First-principles data

Sr₆BiFe(BO₃)₆ (space group #148)
functional: r2SCAN
volume: 12.5 Å³/atom

V₆FeGa (space group #200)
functional: r2SCAN
volume: 13.0 Å³/atom

CuCd₂AlTe₄ (space group #121)
functional: r2SCAN+rVV10
density: 5.59 g/cm³
energy above competing phases: 14 meV/atom
cohesive energy: 3.00 eV/atom

Zn3BeO4 (space group I-42m)
functional: a fit to the RPA's screening (on r2SCAN's bands)
inverse range of the screening: 1.45 Å⁻¹

L12 TiIr₃, (111) face
functional: r2SCAN
remark: on (111), with the saddle 0.36 eV below the gas
barrier to splitting gaseous H2O in r2SCAN: 0.00 eV

Ti₄AlGe₇ (space group #119)
functional: r2SCAN+rVV10
bulk modulus: 123 GPa

YTl₂ (space group #65), (131) face, slab: large
functional: BEEF-vdW, on RPBE's structures
adsorption energy of O by BEEF-vdW: -2.67 eV

AlSiTe (space group #166)
functional: G0W0 with spin-orbit coupling
theoretical band gap: 1.79 eV

LaB2O4F (space group Pbca)
functional: r2SCAN
volume: 12.0 Å³/atom

Y2AgTl (space group Fm-3m)
functional: r2SCAN
formation energy: -0.43 eV/atom

HfTiSb (space group I4/mmm), (112) surface
functional: r2SCAN
remark: on (112), with the saddle 0.53 eV below the gas
barrier to splitting gaseous H2O in r2SCAN: 0.00 eV

HfNiGa (space group P-62m), (0001) surface
functional: RPA, on RPBE's structures
adsorption energy of CO in the RPA: -2.83 eV

ZrTi₂Ge (space group #63), (010) face
functional: learned potential, on a structure that it relaxed and DFT didn't
adsorption energy of F by a learned potential, on a structure that it relaxed and DFT didn't: -2.08 eV

K₂Zn₃S₄ (space group #72), (011) face
functional: r2SCAN+rVV10
surface energy: 0.54 J/m2

RbCuTe2 (space group P21/c)
functional: r2SCAN+rVV10
density: 5.22 g/cm³
energy above competing phases: 96 meV/atom
cohesive energy: 2.99 eV/atom

Ag₃InGa₂Te₆ (space group #82)
functional: HSE06+D3
theoretical band gap: 1.31 eV